Simulation summary

short-circuited capacitor of tetragonal P42/nmc ZrO2(100) with Ti-terminated TiN(111) electrodes, 8 cation planes thick, clamped to the polar phase's lattice, pseudocubic indices, fourfold axis in the plane along the polar phase's long axis, rock-salt TiN strained to fit the film, abrupt single-domain model
functional: PBEsol on r2SCAN+rVV10 geometries
remark: not checked against measurements; a band edge is near the Fermi level in r2SCAN+rVV10, so carriers may spill into the film
part of the energy relative to the polar capacitor that comes from the two interfaces and the field: -0.30 J/m²

silylated SiO2 (α-cristobalite, (101) face) with 2.4 –OSi(CH₃)₃ and 2.4 residual OH per nm², surface Si atom (bonded to O and 2 C, and to O of the adsorbate; 1.3 Å below the adsorbate-free surface's top heavy atom) beside reacted N2O (turned into CH3N2O (with CH3 from the slab, on Si)), adsorbed at a surface density of 0.61 × 10¹⁴ per cm²
functional: r2SCAN ΔSCF on r2SCAN+rVV10 geometries
remark: its lab check passed, but had no case like this; one of several forms of this termination; other products may be lower
Si 2p3/2 core-level binding energy (CLBE, from the surface's pre-adsorption vacuum level, aligned to one measured peak): 106.46 eV
Si 2p3/2 CLS relative to the substrate component: -1.39 eV
initial-state component of the Si 2p3/2 binding energy shift with respect to the substrate line: -1.13 eV
Si 2p3/2 core-level shift from the substrate line (final-state part only): -0.26 eV

one Kr atom on free-standing graphene with a ten-atom hole (two fused rings) whose 8 rim atoms each carry one H
functional: transition-state theory on rev-vdW-DF2 on r2SCAN+rVV10 geometries
remark: not checked against measurements; rough, by a factor of ten or more; no tunnelling
log₁₀ of the per-pore translocation rate in s⁻¹ from gas at 25 °C and 1 bar: 0.2
log₁₀ of the per-pore translocation rate in s⁻¹ from gas at 400 °C and 1 bar: 3.6

Mg/Si co-substituted wurtzite AlN with cation-site fractions of 8.33% Mg and 8.33% Si, (0001) growth plane, 0% biaxial strain, disorder represented by a single quasi-random Al40Mg4Si4N48 supercell
functional: r2SCAN+rVV10
remark: this method missed its lab check
high-frequency relative permittivity ε∞ perpendicular to c: 4.22
ε∞ parallel to c: 4.42

CHC(CF3)O/Rh(111) adsorption system
functional: optB88-vdW//rev-vdW-DF2
remark: the same calculation in rev-vdW-DF2 missed its lab check
formation energy ΔEf with respect to gaseous CH4, H2O, HF and H2: 4.55 eV

reaction MoH(Cp)* → MoH* + (Cp)* on Si-terminated Mo3Si(110)
functional: rev-vdW-DF2
remark: this method missed its lab check
ETS − EIS, with the adsorbed reactant as initial state: 2.41 eV

an isolated pair of neutral Zr and Nb atoms, lowest electronic state found, relative to the separate atoms
functional: scalar-relativistic Hartree-Fock
remark: not checked against measurements
V(r = 0.3 Å): 10010.4 eV
V(r = 0.35 Å): 6740.1 eV
V(r = 0.4 Å): 4796.5 eV
V(r = 0.45 Å): 3403.7 eV
V(r = 0.5 Å): 2432.1 eV
V(r = 0.6 Å): 1348.9 eV

SiH(NMe2)3 adsorbed on bare rutile SnO2(110), coverage 0.78 × 10¹⁴ cm⁻², molecular state
functional: r2SCAN+rVV10
remark: at best metastable, as a reacted form is lower in r2SCAN+rVV10
shortest bond from adsorbate N to surface Sn: 2.40 Å
largest adsorption-induced change in Si-N bond length: 0.102 Å
largest adsorption-induced change in C-N bond length: 0.055 Å
largest adsorption-induced change in Si-H bond length: -0.037 Å